Simulation summary

Sc$_5$N$_4$ (space group R$\bar{3}$m) by GGA-PBEsol => bulk modulus K 153 GPa
RuSn$_3$Zr$_{12}$O$_{32}$ (space group R3m) by r²SCAN => bulk modulus K 226 GPa
Sr$_2$As (space group I4/mmm) by r²SCAN => bulk modulus K 33 GPa
Ta$_3$AgO$_8$ (space group P2$_1$/c) by r²SCAN => bulk modulus K 143 GPa
AlFeNb (space group Amm2) by r²SCAN => bulk modulus K 160 GPa
IrSc$_3$C$_4$ (space group C2/m) by r²SCAN => bulk modulus K 202 GPa
BaSnF6 (space group R-3) by r²SCAN => bulk modulus K 43 GPa
SnZr$_7$Fe$_8$Ca$_{12}$Si$_4$O$_{48}$ (space group P$\bar{1}$) by r2SCAN+U => bulk modulus K 128 GPa
Cu$_3$BaO$_4$ (space group Cmmm) by r²SCAN => bulk modulus K 88 GPa
Bi$_8$PbGe$_5$O$_{24}$ (space group I$\bar{4}$) by r²SCAN => bulk modulus K 50 GPa
Al$_3$Cu$_2$Sr (space group P6/mmm) by r²SCAN => bulk modulus K 83 GPa
Sc5Ag3 (space group P4/mmm) by r²SCAN => bulk modulus K 76 GPa
AuAg (space group R$\bar{3}$m) by r²SCAN => bulk modulus K 129 GPa
CrSi (space group P213) by r²SCAN => bulk modulus K 159 GPa
Sc2GeSe (space group R-3m) by r2SCAN+rVV10 => bulk modulus K 82 GPa
BiIn$_8$As$_7$ (space group F$\bar{4}$3m) by GGA-PBEsol => bulk modulus K 52 GPa
BiRuSe (space group P21/c) by r2SCAN+rVV10 => bulk modulus K 123 GPa
AlWSi (space group P3$_2$12) by LDA => bulk modulus K 211 GPa
GaCdAgTe$_3$ (space group Cc) by r2SCAN+rVV10 => bulk modulus K 46 GPa
Zn$_2$Rh$_3$Ti (space group Cmmm) by r²SCAN => bulk modulus K 204 GPa
La2WN3 (space group Immm) by r²SCAN => bulk modulus K 157 GPa
Be$_2$Si$_2$SbP$_3$ (space group C2) by r²SCAN => bulk modulus K 88 GPa
CaY2Te4 (space group C2/m) by r2SCAN+rVV10 => bulk modulus K 32 GPa
V$_4$S$_9$Br$_4$ (space group P4/nmm) by r²SCAN => bulk modulus K 11 GPa